Computed values

crystal	symmetry	system	method	remark	result
loss of one F atom from adsorbed RuOF to the Ru(0001) surface, leaving RuO* and F*, at an oxygen precoverage of 7.9 atoms per nm²	-	1.02 nm² cell	harmonic transition-state theory on RPBE//rev-vdW-DF2	the barrier may be too high, as the path starts above the reactants' lowest state	lg(k_fwd/s⁻¹) at 200 °C 0.9; lg(k_fwd/s⁻¹) at 300 °C 3.0; lg(k_fwd/s⁻¹) at 400 °C 4.6; log10 of the reverse reaction rate per site in s⁻¹ at unit coverages and 300 °C 9.6
free pair of neutral zirconium and molybdenum atoms	-	lowest electronic state found, head-on collision, by centre-of-mass energy	scalar-relativistic ωB97M-V	not checked against measurements	r_min(E = 1 eV) 1.706 Å; r_min(E = 3 eV) 1.640 Å; r_min(E = 10 eV) 1.510 Å; r_min(E = 30 eV) 1.343 Å; r_min(E = 100 eV) 1.119 Å; r_min(E = 300 eV) 0.904 Å
ion-pair production in the gas phase (e + NiHF → NiF⁺ + H⁻ + e)	-	-	r2SCAN-D4//ωB97X-D3(BJ)	not checked against measurements	0 K thermochemical limit for the reaction 11.44 eV
OH-terminated amorphous InGaZnO4 (6.9 OH nm⁻²)	-	Zr atom (bonded to 3 N and 5 C, and to O of the surface) of intact adsorbed ZrCp(NMe2)3, coverage 0.86 per nm²	PBEsol ΔSCF on r2SCAN+rVV10 geometries	not checked against measurements; one small patch, and a learned potential made the glass; the surface is metastable, as it has a lower form; at best metastable, as a reacted form is lower; less sure for a transition metal in a compound	core-level Zr 3d5/2 binding-energy shift (relative to Zr bonded to 3 N and 5 C in gaseous ZrCp(NMe2)3) 0.97 eV
attack by H2O2, with retention of its O–O bond, that ruptures the Ge–O bond of a GeCl2(OH)-OGeH3 cluster representing GeO2 in aqueous medium	-	3 further explicit waters, etchant at 1 mol/L, associative path	PBE0-D3(BJ)/SMD//B3LYP-D4	this method missed its lab check; the change with temperature is unreliable	log10 of the reaction rate per bond in 1/s from the Eyring equation at 80 °C with 1 M etchant 2.8
aqueous reaction SiH3-OH + H3PO4 (Si-O bond cleavage)	-	3 further explicit waters, etchant at 1 mol/L, associative path	LC-ωPBE-D3(BJ)/SMD//B3LYP-D4	this method missed its lab check; the change with temperature is unreliable	log10 of the reaction rate per bond in 1/s from the Eyring equation at 80 °C with 1 M etchant 2.8; log10 of the reaction rate per bond in 1/s from the Eyring equation at 160 °C with 1 M etchant 3.0
amorphous HfO2 surface with an OH density of 6.7 nm⁻²	-	reaction O-H* + Hf(NMe2)4 → O-Hf(NMe2)3* + HNMe2 (Hf(NMe2)4 = tetrakis(dimethylamido)hafnium) at a full inhibitor layer of butylphosphonic acid (bound by BuPO3H2 + OH* → PC4H10O3* + H2O; 3.3 per nm²), less one molecule per cell,, 1.19 nm² cell, gas at 10 Pa	transition-state theory on r2SCAN+rVV10	not checked against measurements; one patch of a glass that a learned potential made; other bonds change too; with estimated vibrations	log10 of the site-normalised net rate (s⁻¹) at 150 °C, parallel reactions not considered 4.1; log10 of the site-normalised net rate (s⁻¹) at 250 °C, parallel reactions not considered 3.2; log10 of the site-normalised net rate (s⁻¹) at 350 °C, parallel reactions not considered 1.7
bare TiSi2 (001) substrate (C54 phase)	-	N atom (in C2H6N; bonded to 2 C, and to Si of the surface) of reacted Sn(NMe2)4 (split into C2H6NSn (on Si and Ti), 2 × C2H6N (on Ti) and C2H6N (on Si)), coverage 0.64 per nm²	PBEsol ΔSCF on r2SCAN+rVV10 geometries	its lab check passed, but had no case like this; the thin slab distorts; the surface is metastable, as it has a lower form; other products may be lower	nitrogen 1s electron binding energy below the Fermi level after calibration against a single experimental peak 398.64 eV
amorphous Al2O3 with 7.2 OH per nm²	-	MoCl5 adsorbed on a full inhibitor layer of CF3C2H4SH (bound by CF3C2H4SH + OH* → C3H4SF3* + H2O; 2.7 per nm²), 1.11 nm² cell, gas at 10 Pa	transition-state theory on r2SCAN+rVV10	not checked against measurements; one patch of a glass that a learned potential made; the slab has a lower form; with estimated vibrations	log10(θ) at adsorption-desorption equilibrium for the intact molecule, 400 °C, reactions ignored -2.2
gas-phase reaction InEt3 + NH3 → InEt2(NH2) + C2H6	-	-	transition-state theory on ωB97M(2)//PBE0-D3(BJ)	not checked against measurements; the barrier from the reactants' complex may be much higher	log10 of the pseudo-first-order rate constant in s⁻¹ at 100 Pa of co-reactant and 200 °C -5.2; log10 of the pseudo-first-order rate constant in s⁻¹ at 100 Pa of co-reactant and 300 °C -3.8; log10 of the pseudo-first-order rate constant in s⁻¹ at 100 Pa of co-reactant and 400 °C -2.9
amorphous SiO2 surface with an OH density of 4.1 nm⁻²	-	MoO2Cl2 adsorbed on a full inhibitor layer of (dimethylamino)trimethylsilane (bound by SiMe3(NMe2) + H* → SiC3H9* + C2H7N; 2.8 per nm²), less one molecule per cell,, 1.45 nm² cell	r2SCAN+rVV10	not checked against measurements; one patch of a glass that a learned potential made; the slab has a lower form	molecular E_ads, negative for exothermic adsorption -0.51 eV
amorphous In-Ga-Zn oxide (In:Ga:Zn = 2:1:1)	-	O atom (neighbours Zn at 1.96 Å (which has 5 O), Zn at 1.96 Å (4 O), In at 2.18 Å (6 O), In at 2.33 Å (5 O); 2.32 Å from the defect) at interstitial H (charge 0; as H on metal; nearest metals Zn at 1.7 Å, In at 2.1 Å, Zn at 2.6 Å, In at 2.8 Å and In at 3.0 Å)	DFT-r2SCAN	a learned potential made the glass; the structure isn't a minimum in HSE06; this form is never the stable one in HSE06	atomic s spin population ρ_s in the PAW sphere 0.004 electrons; on-site p spin magnetisation within the PAW radius 0.133 electrons
ZrO2 (polar orthorhombic Pca2₁) doped with Bi on 6.25% of the cation sublattice and charge-balanced by vacancies on 1.56% of O sites	-	stress-free, one quasi-random Zr30Bi2O63 cell, single domain, axis 1 the long one and 3 along the polarization as counted from fluorite	DFT (LDA)	not checked against measurements	elastic modulus C11 368 GPa; elastic modulus C22 360 GPa; elastic modulus C33 351 GPa; elastic modulus C23 126 GPa; elastic modulus C13 121 GPa; elastic modulus C12 152 GPa
free pair of neutral scandium and chromium atoms	-	lowest electronic state found, positive if the Cr end is positive	scalar-relativistic r2SCAN	-	dipole at 0.5 Å internuclear separation 1.93 D; dipole at 0.6 Å internuclear separation -2.96 D; dipole at 0.7 Å internuclear separation -3.10 D; dipole at 0.8 Å internuclear separation -0.70 D; dipole at 0.9 Å internuclear separation 0.79 D; dipole at 1 Å internuclear separation 0.84 D
4H-SiC(0001), with one H on each top Si atom, after adsorbing 2.0 HCl per nm²	-	removal of one surface atom as SiH3(g), 0.98 nm² cell	HSE06//r2SCAN+rVV10	not checked against measurements; a rebuilt layer, which a real surface needn't reach; an upper bound; on the hexagonally stacked one of this polytype's two terraces	minimum removal energy over the sites sampled, any ligands coming from the surface 3.05 eV
clean Mo(110)	-	reaction aniline → NHPh* + H* (by N-H scission), 1.12 nm² cell, gas at 10 Pa	transition-state theory on optB88-vdW//r2SCAN+rVV10	r2SCAN+rVV10 missed its lab check on sticking probabilities; assumes that the H is carried off	log10 of the site-normalised net rate (s⁻¹) at 150 °C, parallel reactions not considered 4.2; log10 of the site-normalised net rate (s⁻¹) at 250 °C, parallel reactions not considered 4.4; log10 of the site-normalised net rate (s⁻¹) at 350 °C, parallel reactions not considered 4.3; log10 of the site-normalised net rate (s⁻¹) at 450 °C, parallel reactions not considered 4.3
insertion MoO2I2(g) + SiCl2(g) → MoO2(SiCl2I)I(g)	-	-	ωB97X-D3(BJ)	a species has a lower, rearranged form	charge on the molybdenum centre in the product by Hirshfeld partitioning 0.69 e; charge on the silicon centre in the product by Hirshfeld partitioning 0.16 e
polar orthorhombic (Pca21) ZrO2 with Ga on 3.12% of the cation sites, Sc on 3.12% of the cation sites and compensating vacancies on 1.56% of the O sites	-	stress-free, one quasi-random Zr30GaScO63 cell, uniform polarization reversal with the polar and spacer layers swapping roles	r2SCAN+rVV10	-	average displacement of the anions with respect to the cations 0.517 Å; effective anion charge averaged over the switching path -1.97 e
non-crystalline In–Ga–Zn oxide with [In]:[Ga]:[Zn] = 2:1:3	-	Zn atom (bonded to 4 O; to 5 O without the defect; 3.79 Å from the defect) at an O vacancy holding one H (charge -1; as H on metal; the missing O was bonded to 2 In and 1 Zn; nearest metals Zn at 1.8 Å, In at 2.1 Å, In at 2.3 Å, In at 3.3 Å and In at 3.4 Å)	DFT-r2SCAN	not checked against measurements; a learned potential made the glass; metals trap two of the electrons, and in HSE06 such forms are almost never as stable as charge +1; includes a lasting rearrangement of the glass; without the cell's charged background, about 0.2 eV higher per unit of positive charge; with the core hole its sign may differ	Zn 1s BE shift (initial state only) vs. mean Zn BE of the defect-free film -0.12 eV; defect-induced initial-state shift in the Zn 1s binding energy of the same atom 0.14 eV
CuAu-I ordered InGaAs2	-	In vacancy adjacent to H in an interstitial position (V_In–H_i), an ordered alloy, in its lowest form at each charge	DFT-HSE06	not checked against measurements	relaxation volume at charge -2, Fermi level at the top of the valence band -17.9 Å3; ΔV_rel (q = -2, E_F = E_C) -51.1 Å3; formation energy shift per percent of tensile biaxial (001) strain, q = -2, at E_F = E_V 174 meV/%; min ∂E_form/∂ε for uniaxial stress along tetragonal [100], tension positive, minimum taken over orientations, charge state q = -2, ε_F = VBM 77 meV/%; maximum strain derivative of the defect formation energy over orientations, uniaxial tension along [100] of the tetragonal cell, charge state -2, Fermi level at the VBM 94 meV/%
Zr6CoAs2	P-62m	r2SCAN structure	HSE06 + Boltzmann transport with a constant mean free path	the same calculation in r2SCAN missed its lab check; so anisotropic that a polycrystal's value can lie far from the mean	apparent carrier conc. n_Hall at 295 K (from magnitude of avg. R_H) 1.47 ×10²² cm⁻³; Hall mobility μ_H at 295 K per nanometer of mean free path 2.61 cm²/(V s)
non-crystalline In–Ga–Zn oxide with [In]:[Ga]:[Zn] = 1:1:2	-	In atom (neighbours O at 2.06, 2.08, 2.14 and 2.26 Å; nearest metal Zn at 2.99 Å; 3.03 Å from the defect) with the most spin in its sphere at an O vacancy holding one H (charge 0; as H on metal; the missing O was bonded to 1 In and 2 Zn; nearest metals Zn at 1.8 Å, Zn at 2.2 Å, Zn at 2.8 Å, In at 3.0 Å and Zn at 3.3 Å)	HSE06 on r2SCAN geometries	not checked against measurements; a learned potential made the glass; it may ionize in a larger cell; this method's Ga and In couplings were 30 to 70% too small in two measured radicals; the isotropic part lacks core polarization; this form is never the stable one in HSE06	¹¹⁵In hyperfine tensor average (A_xx + A_yy + A_zz)/3 2663 MHz; principal value of A(¹¹⁵In) with the smallest magnitude 2591 MHz; principal hyperfine parameter A_ii of ¹¹⁵In (second largest in magnitude) 2592 MHz; ¹¹⁵In hyperfine coupling tensor principal component (largest in magnitude) 2805 MHz
the gas-phase insertion TaI5 + SiH2 → Ta(SiH2I)I4	-	-	ωB97X-D3(BJ)	the bond is only partly broken in the product	charge on the tantalum centre in the product by Hirshfeld partitioning 0.24 e; charge on the silicon centre in the product by Hirshfeld partitioning 0.13 e
reaction Rh(C2H4)2Cp(g) + 25/2 N2O(g) → Rh(s) + 2 C2H4(g) + 5 CO2(g) + 25/2 N2(g) + 5/2 H2O(g)	-	-	CCSD(T) with measured sublimation enthalpies	-	ΔH_rxn(298 K) -38.98 eV